Calculated properties

crystal	symmetry	system	functional	remark	result
NaLiC₂	Imm2, No. 44	under biaxial strain of +3% in the (010) plane, other dimensions fixed	DFT (PBE)	-	mean NN distance 1.833 Å
WO₃	Pbca, No. 61	-	DFT (PBE)	doubtful	mean NN distance 1.800 Å
LaMg₂Ge₂	P3̄m1, No. 164	in the LaAl₂Ge₂ lattice	DFT (PBEsol)	-	mean NN distance 2.697 Å; ⟨d⟩ from the Mg site to its 4 NNs 2.646 Å
W₂SeTe₃	-	two-dimensional crystal, under an in-plane biaxial strain of -0.75%	DFT (PBEsol)	-	mean NN distance 2.667 Å; thickness between the outermost atoms 4.183 Å; d_min(Te–first shell) 2.689 Å; maximum first-shell bond length around tellurium 2.779 Å
Se₅Te	C2, No. 5	under biaxial strain of +3% in the (010) plane, other dimensions fixed	PBE+D3(BJ)	-	mean NN distance 2.492 Å; d_min(Te–first shell) 2.674 Å; maximum first-shell bond length around tellurium 2.674 Å
SnSe₂	-	two-dimensional crystal, in the PtSe₂ lattice	DFT (PBEsol)	-	mean NN distance 2.683 Å; thickness between the outermost atoms 3.245 Å; ⟨d⟩ from the Sn site to its 6 NNs 2.683 Å
VRuN₂	P6̄, No. 174	in the TaRuN₂ lattice	DFT (PBEsol)	-	mean NN distance 2.014 Å; ⟨d⟩ from the V site to its 6 NNs 2.134 Å
ReWS2Se2	-	sheet	DFT (PBEsol)	-	mean NN distance 2.422 Å; thickness between the outermost atoms 3.435 Å; lattice parameter a 3.144 Å; b 5.564 Å; ⟨d⟩ from the Re site to its 6 NNs 2.450 Å
Zr2PdPtGeSi	Pmm2	on the lattice of Ti2PdPtGeSi	DFT (PBE)	-	mean NN distance 2.551 Å; ⟨d⟩ from the Zr site to its 4 NNs 2.568 Å
CoAu₂Cu	C2/m, No. 12	applied [100]–[010] shear of +6.75%	DFT (PBEsol)	-	mean NN distance 2.612 Å; d_min(Cu–first shell) 2.625 Å; maximum first-shell bond length around copper 2.838 Å
MoS₂	-	two-dimensional crystal, +1.5% uniaxial strain along the shortest lattice vector	DFT (PBEsol)	-	mean NN distance 2.387 Å; thickness between the outermost atoms 3.107 Å; d_min(Mo–first shell) 2.387 Å; maximum first-shell bond length around molybdenum 2.399 Å; in-plane transverse strain -0.356 %
Zn3PSb	Pmm2	+2.4% biaxial strain in the (001) plane, other dimensions held	DFT (PBEsol)	-	mean NN distance 2.532 Å; d_min(Sb–first shell) 2.697 Å; maximum first-shell bond length around antimony 2.741 Å
KLaSn2O6	P4/mmm	+2.4% biaxial strain in the (001) plane, other dimensions held	r2SCAN meta-GGA	-	mean NN distance 2.218 Å; d_min(Sn–first shell) 2.021 Å; maximum first-shell bond length around tin 2.096 Å
TaHfS₂Se₂	P3m1, No. 156	in the TaMoS₂Se₂ lattice	PBE+D3(BJ)	-	mean NN distance 2.507 Å; ⟨d⟩ from the Hf site to its 6 NNs 2.553 Å
Li2CuGe	F-43m	on the lattice of Li2AuGe	DFT (PBE)	-	mean NN distance 2.708 Å; ⟨d⟩ from the Cu site to its 8 NNs 2.708 Å
Al₃NPSb	P3m1, No. 156	+3% strain along [112̄0], no Poisson relaxation	DFT (PBEsol)	-	mean NN distance 2.179 Å; d_min(Al–first shell) 1.867 Å; maximum first-shell bond length around aluminum 2.395 Å
WMoS₃Te	P3m1, No. 156	under biaxial strain of +3% in the (0001) plane, other dimensions fixed	PBE+D3(BJ)	-	mean NN distance 2.483 Å; d_min(W–first shell) 2.448 Å; maximum first-shell bond length around tungsten 2.450 Å
CrTi₃MoN₅	I4mm, No. 107	in the CrTi₃ZrN₅ lattice	DFT (PBEsol)	-	mean NN distance 2.081 Å; ⟨d⟩ from the Mo site to its 6 NNs 2.154 Å
HfGe₂TiO₈	Pmm2, No. 25	+3% strain along [010], no Poisson relaxation	PBE+D3(BJ)	-	mean NN distance 1.903 Å; d_min(O–first shell) 1.814 Å; maximum first-shell bond length around oxygen 2.234 Å
tetragonal PbO	-	under biaxial strain of -1.5% in the (001) plane, other dimensions fixed	PBE+D3(BJ)	-	mean NN distance 2.323 Å; d_min(Pb–first shell) 2.323 Å; maximum first-shell bond length around lead 2.323 Å
In2SbAsSe3Te3	-	sheet	DFT (PBEsol)	-	mean NN distance 2.722 Å; thickness between the outermost atoms 6.870 Å; lattice parameter a 4.087 Å; b 7.024 Å; ⟨d⟩ from the In site to its 6 NNs 2.926 Å
monoclinic HfO₂	P2₁/c, No. 14	-	DFT (PBEsol)	doubtful	mean NN distance 2.065 Å; shortest interatomic distance involving Hf 2.033 Å
BaSrZr₂O₆	P4/mmm, No. 123	in the BaSrTi₂O₆ lattice	DFT (PBEsol)	-	mean NN distance 2.118 Å; ⟨d⟩ from the Zr site to its 6 NNs 1.965 Å
Mn₆ZnGeC₂	P4/mmm, No. 123	applied [100]–[001] shear of +6.75%	DFT (PBEsol)	-	mean NN distance 2.022 Å; d_min(Zn–first shell) 2.625 Å; maximum first-shell bond length around zinc 2.861 Å
wurtzite GaN	-	under biaxial strain of +1.5% in the (0001) plane, other dimensions fixed	DFT (PBEsol)	-	mean NN distance 1.965 Å; d_min(Ga–first shell) 1.965 Å; maximum first-shell bond length around gallium 1.967 Å
TaWSe₄	P6̄m2, No. 187	+1.5% strain along [112̄0], no Poisson relaxation	PBE+D3(BJ)	-	mean NN distance 2.563 Å; d_min(Ta–first shell) 2.580 Å; maximum first-shell bond length around tantalum 2.589 Å
WGe₂	I4/mmm, No. 139	in the WSi₂ lattice	DFT (PBE)	-	mean NN distance 2.604 Å; ⟨d⟩ from the Ge site to its 10 NNs 2.633 Å
RuNi₆Al	P4/mmm, No. 123	+1.6% strain along [110], no Poisson relaxation	DFT (PBE)	-	mean NN distance 2.542 Å; d_min(Ni–first shell) 2.541 Å; maximum first-shell bond length around nickel 2.569 Å
BaMnSb₂	I4/mmm, No. 139	under biaxial strain of +1% in the (001) plane, other dimensions fixed	DFT (PBE)	-	mean NN distance 3.068 Å; d_min(Sb–first shell) 2.746 Å; maximum first-shell bond length around antimony 3.185 Å
AlCu	R3̄m, No. 166	+1.5% strain along [0001], no Poisson relaxation	DFT (PBE)	-	mean NN distance 2.638 Å; d_min(Al–first shell) 2.638 Å; maximum first-shell bond length around aluminum 2.781 Å
TbCdAs	P6̄m2, No. 187	in the TbInAs lattice	DFT (PBEsol)	-	mean NN distance 2.899 Å; ⟨d⟩ from the Cd site to its 3 NNs 2.699 Å
NbTi₃Si₂Ge₂	Pmmm, No. 47	+1.5% strain along [001], no Poisson relaxation	DFT (PBE)	-	mean NN distance 2.633 Å; d_min(Ge–first shell) 2.635 Å; maximum first-shell bond length around germanium 2.994 Å